First-principles data

wet-etch step in which aqueous HF₂⁻ and NH₄⁺ together break the Si-O bond of the SiO₂ model Si(OSiH₃)₃-OSiH₃, microsolvated by 3 additional H2O, c(preassociated etchant) = 1 mol/L, competing associative path, not the lowest path found / r2SCAN-D4/SMD//B3LYP-D4 (remark: this method missed its lab check) / free energy of activation ΔG_act (25 °C, max. rise from reactants or any prior minimum) 54.7 kJ/mol
reconstructed fluorinated h-La₂O₃(0001) with F, after substitution of 0.8 O nm⁻² by 2 F apiece, reaction O(surface) + 2 HF(g) → 2 F(surface) + H2O(g), lateral cell area of 1.20 nm² / RPBE//r2SCAN+rVV10 (remark: not checked against measurements) / average reaction energy from zero to this coverage -1.08 eV
rhombohedral lanthanum aluminate, oxygen vacancy defect (VO), M_tot = 0 μ_B at q = +2, M_tot = 1 μ_B at q = +1 / r2SCAN + one-dimensional multiphonon theory with HSE06 coupling (remark: from an extrapolated curve; other routes probably dominate; such values missed their lab check badly, and real capture can be far faster) / direct nonradiative multiphonon electron capture cross section at T = 300 K, initial charge state +2 2.2e-14 cm²
H-covered Si(001)-2×1, reaction GeH3SiH3(g) + H* → SiH3* + GeH4(g) (exchange with a surface group; the molecule's Si atom gives one of its own H atoms to the leaving group, and takes the surface's) at a surface Ge atom next to Si, 2.36 nm² cell / r2SCAN+rVV10 / TS bond length of the new Si-Ge bond 3.61 angstrom / TS bond length of the new Si-H bond 2.23 angstrom / TS bond length of the new H-Ge bond 1.73 angstrom / saddle-point distance R(Si···Ge) of the bond broken in the reaction 2.84 angstrom / saddle-point distance R(Si···H) of the bond broken in the reaction 1.62 angstrom / saddle-point distance R(Ge···H) of the bond broken in the reaction 1.57 angstrom
single Ag interstitial in silicon-rich amorphous SiN:H with 13% H content, averaged over the lowest-energy site in each cell / PBEsol on r2SCAN geometries (remark: not checked against measurements; the glass is a bond-switching model) / trap level Et − Ev (+/-) 0.98 eV
the reaction RhH(PF3)4* → RhH(PF3)3* + PF3* on Rh(111) precovered with 5.7 NH per nm², 1.57 nm² cell / harmonic transition-state theory on optB88-vdW//rev-vdW-DF2 (remark: the same calculation in rev-vdW-DF2 missed its lab check on clean surfaces' barriers; any barrier to entering the layer is left out; may be too fast, as any rise to the separated fragments isn't counted) / base-10 logarithm of the reaction probability per incident gas molecule at 300 °C, if not blocked by the layer -0.1
gas-phase silylation reaction Al(CH₃)₃ + Si₂Cl₆ → Al(SiCl₃)(CH₃)₂ + SiCl₃CH₃ / ωB97X-D3(BJ) / r(Al–C) of the reacting bond in the first reactant 1.96 angstrom / first-reactant Mayer bond order for the Al–C bond that undergoes reaction 1.05 / Hirshfeld atomic charge on aluminum in reactant 1 0.59 e / reactive silicon–silicon bond length in the second reactant 2.31 angstrom / Mayer bond order of the reacting Si–Si bond in the second reactant 0.90 / second reactant's Hirshfeld charge on the reaction-site silicon atom 0.24 e
AlN(10-10), with one F on each top Al and one H on each top N, etch step *Al + *NH + HF(g) + H2O(g) → *Al-F + *NH-H + H2O(g) (HF splitting its H-F bond over Al and NH, with H2O as the proton's relay), 0.93 nm² cell / HSE06-D3(BJ)//r2SCAN+rVV10 (remark: the saddle covers only a later part of the step) / calculated band gap of the thin slab at the transition state, including surface states 6.01 eV